According to DFT-PBE, HfTa4C5 (space group Immm) has a density of states within about 0.2 eV of the Fermi level of 0.270 states/eV per atom.
According to DFT (LDA), Cu3Ni (space group I4/mmm) has a density of states within about 0.2 eV of the Fermi level of 0.458 states/eV per atom and a mean Fermi velocity of 5.580 10⁵ m/s.
At the DFT-PBE level, orthorhombic PtSi (biaxially strained by +1% in the (001) plane) shows a density of states within about 0.2 eV of the Fermi level of 0.241 states/eV per atom, an energy relative to the unstrained cell of 2.384 meV/atom and a mean in-plane stress, positive in tension of 2.496 GPa.
At the DFT-PBE level, ordered CoGa0.5Al0.5 (space group P4/mmm) (+3% [110] uniaxial strain) shows a density of states within about 0.2 eV of the Fermi level of 0.579 states/eV per atom, a mean Fermi velocity of 2.355 10⁵ m/s, an energy relative to the unstrained cell of 8.018 meV/atom and a uniaxial stress, positive in tension of 7.145 GPa.
At the rev-vdW-DF2 level, IrTaZnZr (space group P4mm) shows a density of states within about 0.2 eV of the Fermi level of 0.801 states/eV per atom and a mean Fermi velocity of 3.533 10⁵ m/s.
According to DFT-PBEsol, Co3Ni (space group P2/m) has a density of states within about 0.2 eV of the Fermi level of 0.843 states/eV per atom, a spin polarisation near the Fermi level of -63.74 % and a largest spin moment on one atom of 1.647 μB.
According to DFT-PBEsol, RuCo3Si4 (space group R3) (+1% biaxial strain in the (0001) plane) has a density of states within about 0.2 eV of the Fermi level of 0.618 states/eV per atom, a spin polarisation near the Fermi level of -40.25 %, a largest spin moment on one atom of 0.250 μB, an energy relative to the unstrained cell of 2.865 meV/atom and a mean in-plane stress, positive in tension of 3.840 GPa.
According to DFT-PBE, Al2NiTi (space group Pmc21) (+3% equibiaxial strain in (100), other strain components zero) has a density of states within about 0.2 eV of the Fermi level of 0.848 states/eV per atom, an energy relative to the unstrained cell of 20.32 meV/atom and a mean in-plane stress, positive in tension of 6.963 GPa.